{"formula": "Y5Pt2Bi", "sg": "I4/mcm, no. 140", "xc": "r2SCAN", "electrons per atom (filled shells, Y 4d)": 2.0, "band centre from the Fermi level (filled shells, Y 4d) [eV]": -2.05, "electrons per atom (filled shells, Pt 5d)": 8.9, "band centre from the Fermi level (filled shells, Pt 5d) [eV]": -3.65, "electrons per atom (filled shells, Bi 6s)": 1.6, "band centre from the Fermi level (filled shells, Bi 6s) [eV]": -11.38}
{"formula": "Co3Ni5", "sg": "Cmmm, no. 65", "xc": "r2SCAN", "remark": "metallic, and in good metals electrons carry most of the heat", "bulk over shear modulus": 2.84, "longitudinal sound speed [km/s]": 5.91, "transverse sound speed [km/s]": 2.89, "mean sound speed [km/s]": 3.25, "Debye temperature [K]": 440, "minimum lattice thermal conductivity [W/(m K)]": 1.3}
{"formula": "SrCu3Si2", "sg": "C2/m, no. 12", "xc": "r2SCAN", "plasma frequency [eV]": 4.55, "rms Fermi velocity [×10⁵ m/s]": 5.68, "resistivity times mean free path [×10⁻¹⁶ Ω m²]": 14.3, "lowest plasma frequency [eV]": 3.24, "highest plasma frequency [eV]": 6.01, "resistivity times mean free path along best axis [×10⁻¹⁶ Ω m²]": 8.64}
{"formula": "Ni3Fe2V(PO4)6", "sg": "R3, no. 146", "xc": "r²SCAN+U", "net moment [μB/atom]": 0.14}
{"formula": "SrGaZr2N4", "sg": "Cmcm, no. 63", "xc": "r2SCAN", "wavelength (dip in reflectance) [nm]": 660, "reflectance (dip in reflectance) [%]": 21}
{"formula": "CmPoCl", "sg": "Pnma", "xc": "r²SCAN+rVV10", "hole mass (along c) [m_e]": 0.48, "hole mass (along b) [m_e]": 1.3, "hole mass (along a) [m_e]": 2.8}
{"formula": "Pb3TeO6", "sg": "R-3", "xc": "r2SCAN", "distance to the next valence band [eV]": 0.02}
{"formula": "La5AuGa4", "sg": "P4/mmm, no. 123", "xc": "r2SCAN", "electrons per atom (filled shells, La 5d)": 2.2, "band centre from the Fermi level (filled shells, La 5d) [eV]": -2.05, "electrons per atom (filled shells, La 4f)": 0.2, "band centre from the Fermi level (filled shells, La 4f) [eV]": -1.22, "electrons per atom (filled shells, Au 5d)": 9.6, "band centre from the Fermi level (filled shells, Au 5d) [eV]": -4.79}